Q: What does rev-vdW-DF2 give for the band of the antisymmetric C-H stretch of CH3 bonded to C (2 modes per cell) at the reacting site after the step O-H* + SiMe3(OEt) → O-SiMe2(OEt)* + CH4 on α-cristobalite SiO2(101) with a single-silanol density of 4.9 nm⁻² (lateral cell size 1.6 nm²) (remark: such values missed their lab check in r2SCAN+rVV10; the product may have lower forms)?
A: The harmonic freq. (intensity-weighted avg.) is 3025 cm-1.